Computed values

DFT-LDA predicts that tetragonal Mg3Zr2Ru in P4/mmm, no. 123 has a formation energy of -0.2 eV per atom.
r²SCAN+D4 predicts that triclinic Lu3CuO6 in P-1, no. 2 ([100] axis strained uniaxially by +3%) has a strain energy E_s of 5.726 meV atom⁻¹ and a tension-positive uniaxial stress of 4.949 GPa.
PBEsol on HSE06 bands + SOC gives rhombohedral InGaN2 in R3m, no. 160 (P = 4 GPa) a directionally averaged electron mobility at 300 K of 2772 cm2/V·s, a μ_e,ab (300 K) of 2687 cm2/V·s, a μ_e along c at 300 K of 2942 cm2/V·s, an isotropically averaged hole mobility (T = 300 K) of 93.88 cm2/V·s, an in-plane (ab) hole mobility at 300 K of 122.2 cm2/V·s and a hole mobility parallel to c at T = 300 K of 37.24 cm2/V·s.
GGA-PBEsol predicts that rhombohedral CdBi2PbO6 in R3, no. 146 (remark: doubtful) has a hole effective mass m_h* harmonically averaged over directions of 2.970 m₀.
PET-OMat-S (machine-learned potential) gives tetragonal LaScCu2 in P4/mmm, no. 123 a formation energy of -0.2 eV per atom.
GGA-PBEsol predicts that NbMoGe4 in C2/m has a V/N of 15 Å^3/atom.
mBEEF predicts that orthorhombic B5N3PAs in Imm2, no. 44 (biaxially strained by +1.5% in the (100) plane) has a strain energy E_s of 6.748 meV atom⁻¹ and a mean biaxial stress (tension positive) of 9.069 GPa.
revTPSS predicts that orthorhombic Nb4CN3 in Cmm2, no. 35 (remark: doubtful: it includes the strain energy of another functional's geometry) has a formation energy of -1.0 eV per atom.
optB86b-vdW predicts that orthorhombic BaCd2AgZn in Fmm2, no. 42 has a V/N of 25 Å^3/atom.
HISS predicts that hexagonal Zr2MoC in P-6m2, no. 187 has a density of states within about 0.2 eV of the Fermi energy of 0.644 states/eV per atom.
PET-OMat-S (machine-learned potential) predicts that monoclinic Ca3FeCu2O6 in C2/m, no. 12 has a lowest optical-branch frequency at the BZ center (negative for an imaginary mode) of 115.3 cm^-1.
GGA-PBEsol predicts that Ga3AlPAs3 in Amm2 has a lowest optical-branch frequency at the BZ center (negative for an imaginary mode) of 59.03 cm^-1.